DFT results

[r²SCAN+rVV10] NH4Zn(NH3)PO4 (space group P2_1/c, no. 14): electron density-of-states effective mass = 0.48 mₑ, effective DOS N_c (T = 300 K) = 8.2e+18 cm^-3, energy separation to the next conduction band = 0.50 eV, hole mass = 14 mₑ, hole DOS mass m_dh = 15 mₑ, effective density of states for holes at T = 300 K = 1.5e+21 cm^-3
[r²SCAN+U+rVV10] cubic perovskite cesium manganese chloride: electron density-of-states effective mass = 0.68 mₑ, effective DOS N_c (T = 300 K) = 1.4e+19 cm^-3, energy offset of the next same-spin conduction band = 0.24 eV, hole mass = 2.3 mₑ, hole DOS mass m_dh = 13 mₑ, effective density of states for holes at T = 300 K = 1.1e+21 cm^-3